Formula & Symmetry & Case & Method & Calculated band gap E$_g$ [eV] & measured \\
\hline
HgZnS2 & P3m1 & -1.6% uniaxial strain along [0001] & PW91 & 0.73 & - \\
Fe$_6$Co$_5$Ni & Pmmm & - & rSCAN & 0.00 & - \\
LaRu3Si2 & P6/mmm & -1% biaxial strain in the (10-10) plane & GGA-PBEsol & 0.00 & unstrained LaRu3Si2 (phase not stated): band gap = 0 eV (a metal, no gap) \\
ZnGe$_2$SnO$_5$ & P3m1 & - & r²SCAN & 0.00 & - \\
ordered HgS$_{0.5}$Te$_{0.5}$ & P3m1 & +0.5% equibiaxial strain in (0001) & HSE & 0.00 & - \\
InBNP & P3m1 & - & HSE & 0.70 & - \\
TiTaC2 & P2/m & +0.75% uniaxial strain along [001] & GGA-PBE & 0.00 & - \\
VSe$_2$ & - & 2D sheet, under an in-plane biaxial strain of +1% & HSE & 0.86 & - \\